DFT results

LDA predicts that NbN2F4 [P-1] has an average DOS within approximately ±0.2 eV of the Fermi level of 0.586 states/eV per atom.